Calculated properties

Formula & Symmetry & System & Theory & Remark & Result \\
\hline
rs-Zn$_{0.67}$Mg$_{0.33}$O with 8.33% Sc and 4.17% charge-compensating vacancies on the cation sites & - & zero stress, one Zn$_{26}$Mg$_{16}$Sc$_4$O$_{48}$ special quasirandom structure (SQS) & PBEsol & not checked against measurements & a lattice parameter 4.261 Å \\
rs-Al$_{0.75}$Sc$_{0.25}$N with 8.33 cation% Ca and 8.33 cation% Zr & - & zero stress, one Al$_{28}$Sc$_{12}$Zr$_4$Ca$_4$N$_{48}$ special quasirandom structure (SQS) & r2SCAN+rVV10 & not checked against measurements & a lattice parameter 4.306 Å \\
Zn/Ge co-substituted AlN in the layered hexagonal phase, kept flat, with cation-site fractions of 4.17% and 4.17%, respectively & - & zero stress, one Al$_{44}$Zn$_2$Ge$_2$N$_{48}$ special quasirandom structure (SQS) & PBEsol & not checked against measurements & a lattice parameter 3.303 Å; unit-cell edge c 4.186 Å \\
perovskite SrZrO$_3$:Mg,Ta (1 Mg_Zr + 2 Ta_Zr per 8 f.u.) & - & stress-free P$\bar{1}$ structure, most stable ordering found, pseudocubic frame with a ≤ b ≤ c & r2SCAN+rVV10 & not checked against measurements & unit cell parameter a 4.054 Å; b 4.058 Å; cell parameter along the c axis 4.064 Å; formula unit volume V$_{fu}$ 66.86 Å3; average bond angle at the anions bridging octahedra 158.8 deg; maximum absolute deviation of the lattice angles α, β, γ from 90° 0.1 deg \\
perovskite CaTiO$_3$:Mg,W (1 Mg_Ti + 1 W_Ti per 8 f.u.) & - & lowest-energy configuration found, zero stress, space group P1, pseudocubic axes with a ≤ b ≤ c & PBEsol & not checked against measurements & unit cell parameter a 3.810 Å; b 3.824 Å; cell parameter along the c axis 3.830 Å; formula unit volume V$_{fu}$ 55.80 Å3; average bond angle at the anions bridging octahedra 152.8 deg; maximum absolute deviation of the lattice angles α, β, γ from 90° 1.3 deg \\
tetragonal TiO$_2$ & I4$_1$/amd, tetragonal & anatase structure & PBEsol & - & unit-cell parameter a 3.770 Å; unit-cell edge length c 9.553 Å \\
anatase TiO$_2$ supercell of 16 formula units with 1 Ti replaced by Bi and 1 H added interstitially & - & lowest-energy configuration found, zero stress, space group Pm, axes of the ideal anatase cell with a ≤ b & PBEsol & not checked against measurements & unit cell parameter a 3.772 Å; b 3.798 Å; cell parameter along the c axis 9.914 Å; formula unit volume V$_{fu}$ 35.51 Å3; maximum absolute deviation of the lattice angles α, β, γ from 90° 0.4 deg \\
rock salt AlN with Zn on 25% of the cation sites and Ge on 25% of the cation sites & - & stress-free, one quasi-random Al24Zn12Ge12N48 cell & LDA & not checked against measurements & a lattice parameter 4.112 Å \\
polar orthorhombic (Pca21) ZrO2 with Ba on 6.25% of the cation sites and Nb on 12.5% of the cation sites & - & stress-free, one quasi-random Zr26Nb4Ba2O64 cell & r2SCAN & not checked against measurements & a lattice parameter 5.329 Å; lattice parameter b 5.112 Å; unit-cell edge c 5.122 Å \\
zirconium-doped, cation-deficient AlN, hexagonal BN-like polymorph with planarity enforced, 6.25% dopant and 2.08% compensating vacancies on cation sites & - & in-plane cell vectors of the wurtzite phase's (0001) plane scaled by +2% biaxial strain, one special quasi-random Al$_{44}$Zr$_3$N$_{48}$ cell & r2SCAN+rVV10 & not checked against measurements & a lattice parameter 3.212 Å; unit-cell edge c 4.334 Å \\
cation-codoped polar orthorhombic ZrO$_2$ containing Ca (6.25% of cation sites) and Nb (12.5% of cation sites) & - & zero stress, one Zr$_{26}$Nb$_4$Ca$_2$O$_{64}$ special quasirandom structure (SQS) & r2SCAN+rVV10 & not checked against measurements & a lattice parameter 5.268 Å; lattice parameter b 5.052 Å; unit-cell edge c 5.096 Å \\
zinc blende GaN with Cr on 16.7% of the cation sites & - & stress-free, one quasi-random Ga40Cr8N48 cell & r2SCAN+rVV10 & not checked against measurements & a lattice parameter 4.494 Å \\